Simulation summary

formula	space group	theory	L* value	CIELAB a*	CIELAB b*	CIELAB chroma C*
hexagonal SrRh3Cu2	P6/mmm	r²SCAN	86	-1	5	5
cubic Nb3Al2N	P4_132	r²SCAN	77	3	4	5